| Compound | Case | Method | Remark | Bond distance R_O–O [angstrom] | Harmonic wavenumber of the highest localised defect vibration (host immobilised) [cm^-1] | Mean Bader charge on those oxygen atoms [e] |
|---|---|---|---|---|---|---|
| amorphous In-Zn-O (In:Zn = 2:1) containing one interstitial O₂ molecule | charge -2, as a peroxide ion, with O bonded to In at 2.22 Å, Zn at 2.27 Å, Zn at 2.29 Å, and O bonded to Zn at 2.21 Å, In at 2.25 Å, In at 2.44 Å | r²SCAN | a learned potential made the glass | 1.513 | 792 | -0.72 |